Calculated properties

harmonic transition-state theory on optB88-vdW//rev-vdW-DF2 predicts that the SiH2Cl–Cl bond-breaking step SiH2Cl2* → SiH2Cl* + Cl* on Si-terminated TaSi2(10-12) with 7.9 CH3O nm⁻² preadsorbed (in-plane cell area 1.53 nm²) (remark: the same calculation in rev-vdW-DF2 missed its lab check on clean surfaces' barriers; the layer has a lower arrangement that the search missed; the saddle has no imaginary mode on a rigid slab; the surface itself rearranges; counts from the reactant's rearranged layer; the top may be too high, as its layer is in a higher form than the reactant's; the search may have missed a lower arrangement of the layer; may include a further rebuilding of the surface; a lower path, on which other bonds change too, may exist; the barrier may be too low, as DFT didn't follow the whole path) has a log10 of the reaction probability per collision from the gas (300 °C, if the layer doesn't block it) of -9.9.
harmonic transition-state theory on rev-vdW-DF2 predicts that the reaction Mo(C6H6)* → Mo* + C6H6* on Si-terminated Mo5Si3(110) (remark: this method missed its lab check on barriers; only an estimate, as no saddle converged) has a log10 of the forward rate constant in s⁻¹ (200 °C) of -13.0, a log10 of the forward rate constant in s⁻¹ (300 °C) of -8.6 and a log10 of the forward rate constant in s⁻¹ (400 °C) of -5.4.
harmonic transition-state theory on RPBE//rev-vdW-DF2 predicts that Si2H6* → 2 SiH3* over Si-terminated tetragonal MoSi2(112) bearing 19.4 Mo atoms/nm² (in-plane cell area 1.24 nm²) (remark: the surface itself rearranges; an adsorbed state may be short-lived; the layer rearranges into a lower form than its reference; the path may rise further; only an estimate, as no saddle converged; further bonds break past the saddle) has a log10 of the backward rate constant in s⁻¹ (300 °C, per site at unit coverages) of -2.2.
HSE06-D3(BJ)//r²SCAN+rVV10 gives the reaction H* + H* → H2(g) (recombinative desorption) at facing atoms of two dimer rows (Ge-H and Ge-H) on otherwise clean Ge(001)-2×1 (2.56 nm² cell) (remark: r2SCAN+rVV10 missed its lab check on barriers) an activation barrier of 1.90 eV and a reverse barrier (from the adsorbed products) of 1.23 eV.